DFT-PBE predicts that the neutral Co vacancy in CoNiCu in P3m1 (27 atoms per supercell) has an electronic DOS in a window of about ±0.4 eV centered on the Fermi energy of 1.065 states/eV per atom, a near-EF spin polarization of -65.10 %, a total magnetic moment per cell of 19.05 μB and a largest local magnetic moment (spin contribution) of 1.803 μB.
r²SCAN+rVV10 gives Si5C3Ge2 in Cm an electronic DOS in a window of about ±0.4 eV centered on the Fermi energy of 0.155 states/eV per atom.
DFT (LDA) predicts that a neutral Ti vacancy (3-fold site) in Ti2OSSe in P-6m2 (30-atom cell) has an electronic DOS in a window of about ±0.4 eV centered on the Fermi energy of 0.478 states/eV per atom.
RPBE gives rock-salt LaAs in Fm-3m an electronic DOS in a window of about ±0.4 eV centered on the Fermi energy of 0.162 states/eV per atom.
PBE+D4 predicts that a neutral Au-on-In antisite in RbAu4In2 in I4/mcm (28 atoms per supercell) has an electronic DOS in a window of about ±0.4 eV centered on the Fermi energy of 0.305 states/eV per atom.
DFT-PBE predicts that a neutral Hf vacancy in rock-salt HfN in Fm-3m (32-atom cell) has an electronic DOS in a window of about ±0.4 eV centered on the Fermi energy of 0.290 states/eV per atom.
DFT-PBE gives TiNb3Mo2C3 in P3m1 an electronic DOS in a window of about ±0.4 eV centered on the Fermi energy of 0.539 states/eV per atom.
PBE+D3(BJ) gives a neutral Se-on-S antisite (site 2 of 2) in NbSSe in Pm (36 atoms per supercell) (remark: doubtful: it relaxed to a cell whose proportions differ from the given one's by over 8%) an electronic DOS in a window of about ±0.4 eV centered on the Fermi energy of 0.663 states/eV per atom.
DFT-PBE gives the neutral B vacancy in LaRu2Al2B in P4/mmm (24 atoms per supercell) an electronic DOS in a window of about ±0.4 eV centered on the Fermi energy of 0.570 states/eV per atom.
DFT-PBE gives a neutral Hf vacancy (site 1 of 2) in Hf2Zr2C3 in R3m (28-atom cell) an electronic DOS in a window of about ±0.4 eV centered on the Fermi energy of 0.518 states/eV per atom.
DFT-r2SCAN predicts that an As-for-Si substitution in Ta4C3Si in P63/mmc (As doping level: 25%) has an electronic DOS in a window of about ±0.4 eV centered on the Fermi energy of 0.336 states/eV per atom.
DFT (LDA) gives a neutral Mo vacancy in ZrMo2 in I41/amd (under -0.8% of biaxial strain in the (001) plane, 24-atom cell) an electronic DOS in a window of about ±0.4 eV centered on the Fermi energy of 0.851 states/eV per atom.
DFT (LDA) gives ordered Al0.5In0.5 in P4/mmm an electronic DOS in a window of about ±0.4 eV centered on the Fermi energy of 0.396 states/eV per atom and a ΔE_mix vs. I4/mmm In and I4/mmm Al of 164.0 meV/atom.
PBE+D3(BJ) predicts that SrCuSb in P63/mmc (remark: doubtful) has an electronic DOS in a window of about ±0.4 eV centered on the Fermi energy of 0.137 states/eV per atom.
DFT-PBE predicts that Be2YNbSiGe in P3m1 has an electronic DOS in a window of about ±0.4 eV centered on the Fermi energy of 0.246 states/eV per atom.
DFT-r2SCAN gives the neutral Sc vacancy in L12 ScAl3 (32 atoms per supercell) an electronic DOS in a window of about ±0.4 eV centered on the Fermi energy of 0.321 states/eV per atom.
rVV10 gives a P-for-C substitution in Si2CGe in P3m1 (1 out of 9) an electronic DOS in a window of about ±0.4 eV centered on the Fermi energy of 0.234 states/eV per atom.
DFT-PBEsol gives a Sn-for-Bi substitution in CaCdBiF in P4/nmm (1 out of 8) an electronic DOS in a window of about ±0.4 eV centered on the Fermi energy of 0.118 states/eV per atom.
DFT-PBEsol predicts that Si7C in P-43m has an electronic DOS in a window of about ±0.4 eV centered on the Fermi energy of 0.101 states/eV per atom and a ΔE_mix vs. Fd-3m C and Fd-3m Si of 168.1 meV/atom.
DFT-PBEsol gives a Cu-for-Au substitution (9-fold site) in RbAu4In6 in P-6m2 (Cu doping level: 12.5%) an electronic DOS in a window of about ±0.4 eV centered on the Fermi energy of 0.330 states/eV per atom.
DFT-PBE predicts that a neutral Ni-on-Si antisite (next to 2 Co and 2 Ni) in Co3NiSi8 in Cmmm (24 atoms per supercell) has an electronic DOS in a window of about ±0.4 eV centered on the Fermi energy of 0.416 states/eV per atom.
SCAN predicts that W substituting for Hf in Hf2GaSb3 in P-4m2 (25% W) has an electronic DOS in a window of about ±0.4 eV centered on the Fermi energy of 0.362 states/eV per atom.
DFT-r2SCAN predicts that the neutral C vacancy in Ca2Y2CAs2 in P-6m2 (28 atoms per supercell) has an electronic DOS in a window of about ±0.4 eV centered on the Fermi energy of 0.268 states/eV per atom.
WC gives BeCo in Pm-3m an electronic DOS in a window of about ±0.4 eV centered on the Fermi energy of 0.895 states/eV per atom, a near-EF spin polarization of -36.29 % and a largest local magnetic moment (spin contribution) of 0.359 μB.
DFT (LDA) predicts that neutral C in an interstitial position in ReRuB4 in P-6m2 (24 atoms per supercell) has an electronic DOS in a window of about ±0.4 eV centered on the Fermi energy of 0.238 states/eV per atom.
DFT-r2SCAN predicts that Au substituting for Ru in RuB2 in Pmmn (1 in 8) has an electronic DOS in a window of about ±0.4 eV centered on the Fermi energy of 0.330 states/eV per atom.
DFT-PBEsol gives Ti2TaNbB8 in Pmmm an electronic DOS in a window of about ±0.4 eV centered on the Fermi energy of 0.248 states/eV per atom.
AM05 predicts that the neutral Mo vacancy (site 2 of 2) in NbMoN2 in P3m1 (32 atoms per supercell) has an electronic DOS in a window of about ±0.4 eV centered on the Fermi energy of 0.352 states/eV per atom.
revPBE predicts that ordered Sn0.5Ge0.25Si0.25 in Pmm2 (+0.5% (001) epitaxial strain, {001} in tetragonal indexing) has an electronic DOS in a window of about ±0.4 eV centered on the Fermi energy of 0.086 states/eV per atom.
DFT-PBE gives Si substituting for Al (next to 3 Ag, 6 Al, 1 Ni and 1 Pt) in PtNiAg2Al6 in Cm (16.7% Si) an electronic DOS in a window of about ±0.4 eV centered on the Fermi energy of 0.261 states/eV per atom.
DFT-PBE predicts that a Bi-for-Mo substitution (site 4 of 4) in ordered W0.125Mo0.875N in P-6m2 (Bi doping level: 4.76%) has an electronic DOS in a window of about ±0.4 eV centered on the Fermi energy of 0.410 states/eV per atom.
DFT-PBEsol predicts that a Fe-for-Co substitution in Co3Si in P63/mmc (1 out of 18) has an electronic DOS in a window of about ±0.4 eV centered on the Fermi energy of 1.302 states/eV per atom, a near-EF spin polarization of -4.81 %, a total magnetic moment per cell of 3.204 μB and a largest local magnetic moment (spin contribution) of 1.795 μB.